First-principles data

formula	case	method	remark	result
Cu2O(100) with 5.6 bridging OH per nm² (a model of copper's native oxide)	reaction Ru(tmm)(CO)3 → Ru(tmm)(CO)2* + CO (Ru(tmm)(CO)3 = tricarbonyl(trimethylenemethane)ruthenium) at a full inhibitor layer of 3-hexyne (bound by hexyne + H* → C6H11*; 2.8 per nm²), less one molecule per cell,, 1.43 nm² cell	HSE06-D3(BJ)//r²SCAN+rVV10	not checked against measurements	transition-state level, with the zero of energy at the separated reactants 1.36 eV; E_a from the adsorbed state 2.26 eV; inhibitor-induced shift in transition-state energy (inhibited minus uninhibited surface, each at its best site) 0.34 eV; reaction energy to the adsorbed products, relative to the separated reactants 0.93 eV; reaction energy between isolated reactants and isolated products 1.26 eV
clean molybdenum (110) surface	reaction [C4H9S]* + MoOCl4 → Cl* + [C4H9S]MoOCl3* at a full inhibitor layer of butanethiol (bound by BuSH → C4H9S* + ½ H2; 5.9 per nm²), 1.54 nm² cell	rev-vdW-DF2//r²SCAN+rVV10	not checked against measurements; the top may be a constrained point on the way into the layer	transition-state level, with the zero of energy at the separated reactants 0.55 eV